First-principles data

Q: What does r2SCAN+rVV10 give for a free-standing (101) slab of polar orthorhombic (Pca21) HfO2 with 8 cation layers (polar along c, 1 O removed from each face per 36 Å² cell and 2 Cl added per O removed, polarity labels refer to the as-cut slab) (remark: not checked against measurements; the film left that phase as it relaxed, and what it became depends on the search; the k-mesh can miss a band edge)?
A: The ionization potential of the positively poled surface is 8.34 eV, the ionization energy (IE) at the face with negative polarization charge is 8.34 eV, the electron affinity χ of the positively poled surface is 3.97 eV, the EA of the negatively polarized surface is 3.97 eV and the calculated Eg (counting any surface states) is 4.37 eV.

Task: estimate the rev-vdW-DF2 result for B_Si in TaSi2(10-12) (Si termination, depth 4.2 Å).
Answer: B z-coordinate relative to the top atoms of the clean slab (positive towards vacuum) -4.15 angstrom, B offset from the lattice site 0.02 angstrom, nearest B–Ta separation 2.44 angstrom, nearest B–Si separation 2.44 angstrom, Bader net atomic charge Q(B) -0.73 e and maximum host-atom displacement 0.15 angstrom

Task: estimate the rev-vdW-DF2 result for the sublimation Ga2(C8H18As)2(Et)4(s) → Ga2(C8H18As)2(Et)4(g) (C8H18As has SMILES CC(C)(C)[As-]C(C)(C)C) (molecular crystal, SG P2/c, 2 f.u./primitive cell, hypothetical packing modeled on the In analog) (remark: this method missed its lab check on differences between like compounds; probably too high, as the crystal has no thermal expansion or disorder).
Answer: sublimation entropy ΔS_sub at 298 K and 1 bar 254 J/(mol K)

Q: What does r2SCAN+rVV10 give for ZrO2 in the tetragonal P42/nmc phase with 6.25% germanium substitution on the cation sublattice (in-plane lattice fixed to the polar phase's (001) plane at -2% biaxial strain, most stable orientation of this phase, one Zr30Ge2O64 special quasirandom structure)?
A: The ⟨Z*⟩ of Ge is 3.91 e, the ⟨Z*⟩ of Zr is 5.44 e and the ⟨Z*⟩ of O is -2.67 e.

Q: What does r2SCAN+rVV10 give for pseudomorphic Ir on Ti(0001) (3 monolayers) (remark: the slab's magnetism may be an artefact)?
A: The electronic work function (EWF) is 5.51 eV, the shortest interfacial bond length to substrate Ti is 2.63 angstrom, the magnitude of the Hirshfeld spin population N↑ − N↓ per atom in the top layer is 0.35 μB and the top-layer d-band centroid relative to the Fermi energy is -1.93 eV.

Q: What does PBE0-D3(BJ)//ωB97X-D3(BJ) give for the gas-phase dissociative electron attachment e⁻ + Zr(OEt)4 → Zr(OEt)3 + OEt⁻ (remark: not checked against measurements)?
A: The thermochemical threshold at 0 K is 3.18 eV.

Task: estimate the LAK on r2SCAN geometries result for the metal with the most spin at an O vacancy (charge +1) in amorphous In-Ga-Zn oxide (In:Ga:Zn = 3:2:1) (remark: not checked against measurements; a learned potential made the glass; the isotropic part lacks core polarization; such forms are almost never the stable ones; most sites may ionize in a larger cell).
Answer: isotropic ¹¹⁵In hyperfine coupling (mean over 8 sites where that is In) 2960 MHz, ¹¹⁵In isotropic hyperfine parameter a_iso (lower end of the range over 8 sites where that metal is In) 1633 MHz, maximum ¹¹⁵In a_iso across the 8 sites where that metal is indium 4605 MHz, scatter (1σ) of the isotropic ¹¹⁵In hyperfine coupling (over 8 sites where that is In) 978 MHz, isotropic ¹¹⁵In hyperfine coupling (mean over the 5 sites where it's bonded to 4 O) 2809 MHz and isotropic ¹¹⁵In hyperfine coupling (mean over the 3 sites where it's bonded to 5 O) 3211 MHz

Q: What does scalar-relativistic r2SCAN give for a two-atom system of uncharged Be and In in free space (lowest electronic state found, unrestricted calculation)?
A: The spin-squared expectation value ⟨S²⟩ at 1.5 Å is 3.76, the spin-squared expectation value ⟨S²⟩ at 1.6 Å is 3.76, the spin-squared expectation value ⟨S²⟩ at 1.8 Å is 3.76, the spin-squared expectation value ⟨S²⟩ at 2 Å is 0.97, the spin-squared expectation value ⟨S²⟩ at 2.2 Å is 0.95 and the spin-squared expectation value ⟨S²⟩ at 2.4 Å is 0.92.

Task: estimate the PBE0-D3(BJ)/SMD//B3LYP-D4 with 12 explicit outer waters result for [Ga(H2O)6]^3+ + C4H4NO2^- <=> [Ga(C4H5NO2)(OH)(H2O)4]^2+ + H2O (aqueous) (ligand, in any protonation state: succinimidate) (remark: the same calculation in ωB97M-V/SMD missed its lab check; the method's mean absolute error on like measurements is 2.2 log units; a structure keeps a stray imaginary mode).
Answer: decadic logarithm of the complexation constant at 25 °C 5.7

Q: What does a mean-field microkinetic model on optB88-vdW//rev-vdW-DF2 (worse than guessing on published processes) give for thermal ALD of Mo on Mo(110) from Mo(CO)6, then (CH3)3CNH2 (doses: 10 Pa for 2 s then 100 Pa for 10 s, with 5 s purges) (remark: this model missed its lab check; the model has no sink for the precursor's carbon, so any that stays limits growth; saturation is unsure, as dense layers rebuild the surface; unlimited, CVD-like growth from an endless supply of gas, with solid C favoured; the precursor alone deposits more if its residues can form a compound)?
A: The net Mo growth per cycle at 300 °C is 19000 atoms/nm².

Q: What does rev-vdW-DF2//r2SCAN+rVV10 give for the reaction AlMe2(OiPr) → C5H12AlO* + H* (by C-H scission, with the H going to the surface's N; AlMe2(OiPr) = isopropoxodimethylaluminium) on pristine TiN(100) (in-plane cell area 1.16 nm²) (remark: r2SCAN+rVV10 missed its lab check on barriers)?
A: The ETS − EIS, with the adsorbed state as initial state (IS) is 1.39 eV and the apparent barrier (transition state vs. separated reactants) is -1.05 eV.

Q: What does PBEsol on HSE06 geometries give for the point defect B_Si in 3C-SiC [F-43m, no. 216] (3C polytype, charge 0, spin 1/2, about C3v symmetry, nucleus: C with 4 Si at 1.89 to 1.90 Å, 2.96 Å from the atom with the most spin, mean of 3 alike)?
A: The ¹³C isotropic hyperfine parameter a_iso is 10.1 MHz, the axial component b of the carbon-13 hyperfine tensor (A∥ = a + 2b) is 5.07 MHz and the spin density integrated over the atom's Voronoi cell is 0.047 electrons.